formula, symmetry, case, functional, remark, result, experiment
Ta3NbSi2, Cmmm, (100) surface, DFT (PBEsol), -, workfunction 4.52 eV, -
ZrSi2-type LuGe2, -, (021) slab, DFT (r2SCAN), -, surface energy σ 1.07 J/m2, -
BaAl2ZrO6, P-1, -, hybrid DFT (HSE06), -, theoretical minimum direct band gap 6.58 eV, -
KBiTeS, P21/m, -, r²SCAN+rVV10, -, formation energy per atom -0.81 eV per atom, -
tetragonal CsLiScIn3, P4/nmm, -, r²SCAN+rVV10, -, shear modulus 5 GPa; Young's modulus E 13 GPa, -
MoIr2, Cmcm, -, DFT (r2SCAN), -, "r.m.s. velocity on the Fermi surface 5.52 10⁵ m/s; a-axis plasma frequency 7.26 eV; ħω_p,b 4.50 eV; c-axis plasma frequency 5.93 eV", -
trigonal Ag2Hg2PdF18, P-3, -, DFT (r2SCAN), -, formation energy per atom -1.16 eV per atom, -
orthorhombic BaMg2Pt, Cmcm, -, r²SCAN+rVV10, -, surface energy of the most stable facet and termination 0.36 J/m2; work function ϕ of the energetically favoured termination of the easiest-to-form crystal face 2.37 eV, -
monoclinic RbBa7Sc4Nb4O24, Cm, (001) slab, DFT (r2SCAN), may be polar, surface energy σ 1.14 J/m2, -
tetragonal LuPaO4, P4/mmm, -, DFT (r2SCAN), -, net spin moment 0.00 Bohr magnetons per atom, -
cubic Sn13Ge4, Fd-3m, -, hybrid DFT (HSE06), -, theoretical minimum direct band gap 0.92 eV; theoretical fundamental gap including spin–orbit effects 0.89 eV, -
orthorhombic La2MgTeSe3, Pnma, -, DFT (r2SCAN), -, net spin moment 0.00 Bohr magnetons per atom, -
orthorhombic FeB, Pccn, -, DFT (r2SCAN), -, shear modulus 67 GPa; Young's modulus E 184 GPa, FeB (Pnma): Young's modulus 343 GPa (298 K)
Ba2CoMoO6, Fm-3m, -, r²SCAN+U, -, η_OER 0.53 V; reaction Gibbs energy ΔG of the OH-to-O step 1.66 eV; free energy of adsorption ΔG_ads of OH 0.05 eV; unsigned offset of the step free energy ΔG(OH → O) from 1.6 eV 0.06 eV, -
orthorhombic K2Pd3Se4, Fmmm, -, DFT (r2SCAN), -, shear modulus 8 GPa; Young's modulus E 23 GPa, -
rhombohedral ZrSn(BO3)2, R-3, -, DFT (r2SCAN), -, average surface energy of the equilibrium crystal shape 0.26 J/m2; proportion of the equilibrium particle surface occupied by the dominant facet type 63 %; flatness of the crystal's equilibrium form 4.43; elongation of the Wulff shape 1; sphericity of the equilibrium crystal shape 0.65; 5 nm particle formation energy -2.581 eV per atom, -
tetragonal Nb5MoSb2, P42/nnm, -, DFT (r2SCAN), -, volumetric mass density 9.25 g/cc; energy above the convex hull of competing phases -3 meV atom⁻¹; atomization energy per atom 5.66 eV per atom; Fermi-level density of states 0.35 per eV per atom, -
orthorhombic Ti2TaSiB2, Cmcm, (113) slab, DFT (r2SCAN), -, workfunction 4.35 eV, -
rhombohedral AcPaC2, R-3m, -, DFT (r2SCAN), -, net spin moment 0.00 Bohr magnetons per atom, -
orthorhombic CsLaTa2O7, Pmc21, -, DFT (r2SCAN), -, volumetric mass density 7.17 g/cc; energy above the convex hull of competing phases -2 meV atom⁻¹; atomization energy per atom 6.89 eV per atom, -
Sr2Ca3Cr2O7, Immm, -, DFT (r2SCAN), -, maximum local magnetic moment 2.62 μ_B; J_s 0.00 T; energy gain of the FM state over the most stable alternative spin configuration -330 meV per magnetic atom, -
BaAgTeF, P4/mmm, -, r²SCAN+rVV10, -, net spin moment 0.00 Bohr magnetons per atom, -
hexagonal Ni6Ge2B, P-62m, -, DFT (r2SCAN), -, formation energy per atom -0.28 eV per atom, -
BaAgCuGeS4, I-4, -, r²SCAN+rVV10, -, cell volume per atom 22.1 A^3/atom, -
tetragonal CrOF3, P41, (100) slab, r²SCAN+U+rVV10, -, ionization potential (IP) 8.91 eV, -
Sr3Cd2As2Se2, Pnnm, neutral Se vacancy, r²SCAN+rVV10, -, ΔM_tot per vacancy 0.00 μ_B, -
rhombohedral Ga7Se10, R32, -, r²SCAN+rVV10, -, net spin moment 0.00 Bohr magnetons per atom, -
BaBiSbTe, R3m, -, r²SCAN+rVV10, -, volumetric mass density 6.62 g/cc; energy above the convex hull of competing phases 187 meV atom⁻¹; atomization energy per atom 3.40 eV per atom, -
La2Zr2O5S2, I4/mmm, -, hybrid DFT (HSE06), -, theoretical minimum direct band gap 3.27 eV; theoretical fundamental gap including spin–orbit effects 3.20 eV, -
monoclinic LiVMoO6, P2/m, -, DFT (r2SCAN), -, formation energy per atom -2.32 eV per atom, -
orthorhombic Sc2Hf3Ir3Cu2Sn2Sb3, Imm2, -, DFT (r2SCAN), -, net spin moment 0.00 Bohr magnetons per atom, -
Ca10VO4(PO4)5F2, Pm, neutral O vacancy, DFT (r2SCAN), -, ΔM_tot per vacancy 0.00 μ_B, -